According to DFT-r2SCAN, Ca migration by the vacancy mechanism in Ag [Fm-3m] (on Ag's site, paired with a vacancy of Ag) (remark: this method missed its lab check on differences between solutes) has a Q with thermal equilibrium vacancies of 1.22 eV and an activation energy of diffusion at a fixed vacancy concentration of 0.38 eV.
According to DFT-r2SCAN, an O atom (bonded to 3 Ga; 2.79 Å from the defect) at an O vacancy (charge +2; the missing O was bonded to 3 Ga; nearest metals Ga at 1.9 Å, Ga at 2.2 Å, Ga at 2.9 Å, Ga at 3.0 Å and Ga at 3.2 Å) in amorphous Ga2O3 (remark: such values missed their lab check; a learned potential made the glass; includes a lasting rearrangement of the glass) has a nuclear quadrupole coupling constant C_Q of ¹⁷O of 5.26 MHz and a quadrupolar asymmetry parameter ηQ of 0.27.
At the harmonic transition-state theory on r2SCAN+rVV10//rev-vdW-DF2 level, the reaction TiCpCl3* → Ti(cyclo[CCHCHCHCH])Cl3* + H* on Al-terminated Al3Ti(110) precovered with 8.6 Cl per nm² (1.4 nm² cell) (remark: the same calculation in rev-vdW-DF2 missed its lab check on clean surfaces' barriers; the surface itself rearranges; an adsorbed state may be short-lived; the layer rearranges into a higher form than its reference, and a lower one may exist; may include a further rebuilding of the surface; the layer is metastable; may be too fast, as any rise to the separated fragments isn't counted) shows a decadic logarithm of the forward rate coefficient in s⁻¹ at 200 °C of -8.4, a decadic logarithm of the forward rate coefficient in s⁻¹ at 300 °C of -4.8 and a decadic logarithm of the forward rate coefficient in s⁻¹ at 400 °C of -2.3.
At the ωB97M-V//ωB97X-D3(BJ) level, the abstraction Ga(C2H5)3(g) + NH2(g) → Ga(C2H4)(C2H5)2(g) + NH3(g) (remark: this method missed its lab check on activation energies) shows a Δ‡H at 298 K (doublet PES, referenced to separated reactants) of -55.2 kJ/mol.
According to r2SCAN with a full core hole, an O atom (of a hydroxyl; neighbours Ga at 1.88 Å (which has 4 O), In at 2.14 Å (5 O); H at 1.007 Å; 1.01 Å from the defect) at interstitial H (charge +1; as a hydroxyl; nearest metals Ga at 2.4 Å, In at 2.7 Å, In at 2.7 Å, Ga at 3.0 Å and Zn at 3.3 Å) in amorphous In-Ga-Zn oxide (In:Ga:Zn = 1:3:2) (1 eV broadening, energy scale calibrated to ZnO's measured peak) (remark: not checked against measurements; a learned potential made the glass) has an O K-edge XANES peak height (absolute cross section, peak 1 of 3) of 0.69 Mb, an O K-edge XAS peak cross-section (peak 2 of 3) of 0.97 Mb and an O K-edge NEXAFS cross section at the 3rd of 3 maxima of 1.54 Mb.
At the r2SCAN molecular dynamics level, the recoil ejection of O from the surface of rearranged form of amorphous Al2O3 with F (kick along the outward normal to the O atom, which has 3 O-Al bonds to the surface and lies 1.41 Å below the highest atom, 1.11 nm² cell at 0 K, one trajectory after a recoil of 12.66 eV) (remark: a learned potential made the glass) shows a normal component of the O kinetic energy after 58.94 fs of 0.96 eV.
According to PBEsol on r2SCAN geometries, Sn impurity in Al3Ru2 [I4/mmm, No. 139] (rich limits set by the pure elements or spontaneous vacancies, ignoring other compounds) (remark: the same calculation in r2SCAN missed its lab check; this route is in doubt) has a Ru-rich equilibrium activation enthalpy of diffusion via V_Ru, with its most stable site as the zero of energy of 8.05 eV, a Q (V_Al mechanism, equilibrium, Ru-rich, from the most stable site) of 3.12 eV, a Q (V_Ru mechanism, equilibrium, Al-rich, from the most stable site) of 3.75 eV and an Al-rich equilibrium activation enthalpy of diffusion via V_Al, with its most stable site as the zero of energy of 4.42 eV.
According to PBEsol on r2SCAN geometries, an added Fe atom in organosilicate glass (SiCOH), methyl-to-silicon ratio 2:3 (charge +2, Fermi level at mid-gap, mean over cells' lowest sites) (remark: not checked against measurements; the glass is a bond-switching model) has a dissolution energy relative to bulk Fe of 4.94 eV and a solution energy relative to a free iron atom of -0.71 eV.